DFT results

| compound | space group | case | observed | functional | remark | valence band maximum below the vacuum level [eV] |
|---|---|---|---|---|---|---|
| Pt2SSe3 | Cm | sheet, 2 layers | - | LDA | doubtful | 5.6 |
| TaNO | C2/m | (001) surface, 12.8 Å film | - | PBEsol | - | 6.1 |
| InGa2Al2P5 | Cm | (010) surface, 3.9 Å film | - | PBEsol | - | 5.7 |
| Zr2N2O | C2/m | (001) surface, 12.2 Å film | - | PBEsol | - | 5.4 |
| rhombohedral AgCuF₆ | R3̄ | (112̄0) facet, 5.2 Å film | - | PBEsol | - | 9.0 |
| SrSbAsO6 | P312 | (11-20) surface, 10.2 Å film | - | HSEsol | - | 8.4 |
| In2Al3N5 | C2 | (100) surface, 3.6 Å film | - | r²SCAN | - | 5.1 |
| tetragonal K₂NaNbO₄ | I4̄ | (100) facet, 11.4 Å film | - | PBEsol | - | 4.9 |
| 4H-silicon carbide | - | (101̄0) facet, 10.7 Å film, hydrogen-capped | - | HSE06 | - | 5.6 |
| tetragonal RbKBrI | P4/mmm | (110) facet, 6.9 Å film | - | PBEsol | - | 5.8 |
| hexagonal BaZnGe | P6₃/mmc | (112̄0) facet, 8.8 Å film | - | PBEsol+D3(BJ) | - | 3.0 |
| BaZnP | - | (010) thin film, about 12 Å thick (on the ordered crystal's own axes) | - | HSEsol | doubtful: this k-mesh is coarse for a metal | 3.1 |
| rhombohedral Pb₄CdS₃Se₂ | R3m | (112̄0) facet, 4.2 Å film | - | LDA | - | 5.1 |
| Tl2ZrF6 | P-3m1 | (10-10) surface, 21.0 Å film | - | vdW-DF3-opt2 | - | 7.6 |
| orthorhombic Si₂CGe | Fmm2 | (100) facet, 3.5 Å film | - | TM | - | 4.7 |
| orthorhombic Ba₃MgGe₂ | Ibam | (010) facet, 15.3 Å film | - | LDA | - | 1.2 |
| orthorhombic LaPTe | Pnma | (010) facet, 4.0 Å film | - | r²SCAN+D4 | - | 5.4 |
| V2CdBr6 | C2/m | sheet, 1 layer | - | HSE06+D3 | not the ground state | 6.5 |
| monoclinic TiSn₃S₂Se₆ | Cm | two-dimensional (2D) nanosheet, 2 layers | - | HSE06+D3 | doubtful | 6.5 |
| monoclinic InAlSe₂ | C2/c | (010) facet, 12.1 Å film | - | HSE06 | - | 6.0 |
| monoclinic InSe₂ | C2/m | two-dimensional (2D) nanosheet, 3 layers | - | HSE06+D3 | - | 6.0 |
| tetragonal cadmium selenide | P4₂/mnm | (101) facet, 11.2 Å film | CdSe (wurtzite, P63mc): ionisation energy = 6.62 eV (photothreshold) | HISS | - | 6.6 |
| tetragonal RbMoPO₅Cl | P4/nmm | (100) facet, 9.7 Å film | - | r²SCAN | - | 5.6 |
| monoclinic LaPbO₂Cl | P2₁/m | (010) facet, 8.2 Å film | - | HSE12 | - | 5.8 |